First-principles data

Task: estimate the r²SCAN result for Ca2Cu3Zn2 intermetallic (space group C2/m).
Answer: resistivity times mean free path along worst axis 23.2 ×10⁻¹⁶ Ω m²

Q: What does r²SCAN give for CoNi5Zn6 intermetallic (space group Cmmm)?
A: The resistivity times mean free path along worst axis is 22.0 ×10⁻¹⁶ Ω m².

Q: What does r²SCAN give for YNiGa3 intermetallic (space group Pnma)?
A: The resistivity times mean free path along worst axis is 51.9 ×10⁻¹⁶ Ω m².

Q: What does r²SCAN give for HfTa5 intermetallic (space group Cmmm)?
A: The resistivity times mean free path along worst axis is 8.30 ×10⁻¹⁶ Ω m².

Q: What does r²SCAN give for Sc4Cd3Al intermetallic (space group P4/mmm)?
A: The resistivity times mean free path along worst axis is 27.5 ×10⁻¹⁶ Ω m².

Task: estimate the r2SCAN+rVV10 result for Tl2InPaSe4 (space group P2/m).
Answer: resistivity times mean free path along worst axis 177 ×10⁻¹⁶ Ω m²

Q: What does r²SCAN give for Sr3Au3Zn8 intermetallic (space group Immm)?
A: The resistivity times mean free path along worst axis is 20.0 ×10⁻¹⁶ Ω m².

Q: What does r²SCAN give for LaNiZn2Ga intermetallic (space group Imm2)?
A: The resistivity times mean free path along worst axis is 19.3 ×10⁻¹⁶ Ω m².

Q: What does r²SCAN give for nickel palladium phosphide (NiPd3P2) (space group Ibam)?
A: The resistivity times mean free path along worst axis is 16.9 ×10⁻¹⁶ Ω m².

Q: What does r²SCAN give for ordered Ni5Ga1.5Al1.5 (space group Pm)?
A: The resistivity times mean free path along worst axis is 17.0 ×10⁻¹⁶ Ω m².

Q: What does r²SCAN give for magnesium copper aluminum silicide (Mg9Cu2Al3Si7) (space group P-6)?
A: The resistivity times mean free path along worst axis is 131 ×10⁻¹⁶ Ω m².

Task: estimate the r²SCAN result for Fe6CoGe (space group R-3m).
Answer: resistivity times mean free path along worst axis 12.7 ×10⁻¹⁶ Ω m² and spin polarisation of current 82 %